Computed values

Task: estimate the PBEsol+D3 result for a sheet of BiSbSe3 (two layers, parallel, Se over Sb) (remark: doubtful).
Answer: electron affinity χ 5.07 eV

Q: What does GFN1-xTB (tight binding) give for Al$_3$PAs$_2$ (space group No. 119)?
A: The V/N is 21.5 A^3/atom.

Task: estimate the EAM (force field) result for PtNi$_2$Cu (space group No. 156).
Answer: c$_{44}$ 45.70 GPa, highest zone-center phonon frequency of the computed cell 296.2 1/cm, polycrystalline Poisson's ratio ν (Hill average) 0.347, polycrystalline longitudinal sound velocity 4.163 km/s, polycrystalline shear wave velocity 2.016 km/s and Debye temperature Θ$_D$ from the average sound velocity 295.5 K

Task: estimate the PBE result for B2 MgAu.
Answer: calculated band gap E$_g$ 0.00 eV

Task: estimate the LDA result for ordered SnS$_{0.5}$Se$_{1.5}$ (space group No. 156).
Answer: calculated band gap E$_g$ 0.36 eV

Q: What does PBEsol give for Fe$_2$PdPtNi$_4$ (space group No. 25) (1 + 1 superlattice)?
A: The calculated density is 11.34 g/cm3, the mean nearest-neighbor separation is 2.502 angstrom, the length of lattice vector a is 3.605 angstrom, the b lattice parameter is 3.638 angstrom, the c lattice constant is 7.232 angstrom and the average distance d$_{avg}$ from Pd to the 12 nearest atoms is 2.594 angstrom.

Q: What does PBEsol give for LaThZn$_4$ (space group No. 47) (1 + 1 superlattice)?
A: The E$_{form}$ is -0.29 eV/atom.

Task: estimate the MACE-MPA-0+D3(BJ) (machine-learned potential) result for BiAlO$_3$ (space group No. 160).
Answer: E$_{form}$ -2.33 eV/atom

Task: estimate the PBEsol result for ordered Si$_{0.5}$Ge$_{0.5}$ (space group No. 57) (2 + 2 superlattice).
Answer: average distance d$_{avg}$ from Si to the 4 nearest atoms 2.373 angstrom

Q: What does PBEsol give for MnPtPdNi (space group No. 47)?
A: The magnetic moment is 1.14 Bohr magnetons per atom.

Q: What does PBEsol give for an ultrathin sheet of thallium(I) oxide (two layers, turned 180°, Tl over Tl)?
A: The adhesion energy between the two layers is 0.059 J/m^2.

Task: estimate the LDA result for a sheet of PtSSe (two layers, turned 180°, Se over Pt) (remark: doubtful).
Answer: electron affinity χ 5.35 eV

Task: estimate the PBE0@PBE result for HfSnO4 (space group P21/c).
Answer: calculated band gap E$_g$ 4.85 eV

Q: What does PBE give for WSiGe (space group No. 59) (2 + 2 superlattice)?
A: The V/N is 14.5 A^3/atom.

Task: estimate the LDA result for TaNbN2 (space group P-6m2).
Answer: density of states within about 0.4 eV of the Fermi energy 0.102 states/eV per atom

Q: What does MACE-MPA-0 (machine-learned potential) give for Pd2CoNiGe2Si2 (space group Pm) (1 + 1 superlattice)?
A: The G$_H$ is 58.06 GPa, the Hill-averaged Young's modulus is 153.8 GPa and the highest zone-center phonon frequency of the computed cell is 350.5 1/cm.

Task: estimate the PBEsol result for CdHgZnSe$_3$ (space group No. 156).
Answer: V/N 26.5 A^3/atom

Q: What does PBE+D3(BJ) give for an ultrathin sheet of MoSTe (two layers, parallel, S over a hollow)?
A: The adhesion energy between the two layers is 0.551 J/m^2.

Q: What does PBE+D3(BJ) give for an ultrathin sheet of platinum disulfide (two layers, parallel, S over Pt)?
A: The length of lattice vector a is 3.537 angstrom, the mean nearest-neighbor separation is 2.388 angstrom, the out-of-plane distance between the outermost atoms is 7.850 angstrom and the centre-to-centre interlayer spacing is 5.369 angstrom.

Q: What does r²SCAN give for NbWSSe3 (space group Pmm2)?
A: The density of states within about 0.4 eV of the Fermi energy is 0.385 states/eV per atom.

Q: What does MS2 give for an ultrathin sheet of NbNBr (remark: doubtful)?
A: The E$_{vac}$ − E$_F$ is 4.74 eV.

Q: What does PBEsol give for defect chalcopyrite HgAl$_2$S$_4$?
A: The E$_{form}$ is -0.84 eV/atom.

Q: What does PBE give for ZrWN$_2$ (space group No. 164)?
A: The E$_{form}$ is -0.77 eV/atom.

Q: What does PBEsol give for Pb$_4$GeCSn$_2$ (space group No. 115) (2 + 2 superlattice) (remark: doubtful: differences from other cells or methods may come from unequal k-meshes, smearings or other settings)?
A: The length of lattice vector a is 4.235 angstrom, the c lattice constant is 27.63 angstrom, the average distance d$_{avg}$ from Ge to the 4 nearest atoms is 2.711 angstrom and the average distance d$_{avg}$ from C to the 4 nearest atoms is 2.421 angstrom.